non-crystalline In–Ga–Zn oxide with [In]:[Ga]:[Zn] = 1:1:4, O atom (neighbours Zn at 1.92 Å (which has 3 O), Zn at 1.98 Å (4 O), Zn at 2.02 Å (4 O), In at 2.20 Å (6 O); 3.52 Å from the defect) at an O vacancy (charge +1; the missing O was bonded to 4 Zn; nearest metals Zn at 2.0 Å, Zn at 2.1 Å, Zn at 2.2 Å, Zn at 3.2 Å and Zn at 3.3 Å); HSE06 on r2SCAN geometries (remark: a learned potential made the glass; this form is never the stable one in HSE06); s-orbital spin population in the atom's PAW sphere 0.003 electrons; atomic p spin population (PAW sphere) 0.025 electrons
non-crystalline In–Ga–Zn oxide with [In]:[Ga]:[Zn] = 1:2:1, Ga atom (neighbours O at 1.83, 1.84, 1.89 and 1.92 Å; nearest metal Ga at 2.73 Å; 2.02 Å from the defect) at an O vacancy (charge +1; the missing O was bonded to 1 In and 2 Ga; nearest metals In at 1.7 Å, Ga at 2.0 Å, Ga at 2.0 Å, Ga at 3.6 Å and Ga at 3.8 Å); LAK on r2SCAN geometries (remark: a learned potential made the glass; this form is never the stable one in HSE06); s-orbital spin population in the atom's PAW sphere 0.001 electrons; atomic p spin population (PAW sphere) 0.003 electrons; atomic d spin population ρ<sub>d</sub> within the PAW radius 0.007 electrons
InGaZnO<sub>4</sub> quenched into the amorphous state at 270 K ps⁻¹, O atom (neighbours Zn at 1.90 Å (which has 3 O), Zn at 2.03 Å (4 O), In at 2.15 Å (3 O), Zn at 2.19 Å (5 O); 2.53 Å from the defect) at an O vacancy (charge +1; the missing O was bonded to 1 In and 3 Zn; nearest metals In at 1.6 Å, Zn at 1.9 Å, Zn at 2.3 Å, Zn at 2.4 Å and Ga at 3.6 Å); LAK on r2SCAN geometries (remark: a learned potential made the glass; this form is never the stable one in HSE06); s-orbital spin population in the atom's PAW sphere 0.005 electrons; atomic p spin population (PAW sphere) 0.082 electrons
amorphous form of Ga<sub>2</sub>O<sub>3</sub>, Ga atom (neighbours O at 1.83, 1.85, 1.86 and 1.87 Å; nearest metal Ga at 3.09 Å; 4.55 Å from the defect) at an O vacancy (charge +1; the missing O was bonded to 3 Ga; nearest metals Ga at 1.6 Å, Ga at 1.9 Å, Ga at 2.3 Å, Ga at 3.0 Å and Ga at 3.7 Å); DFT (r2SCAN) (remark: a learned potential made the glass; this form is never the stable one in HSE06); s-orbital spin population in the atom's PAW sphere 0.003 electrons; atomic p spin population (PAW sphere) 0.003 electrons; atomic d spin population ρ<sub>d</sub> within the PAW radius 0.002 electrons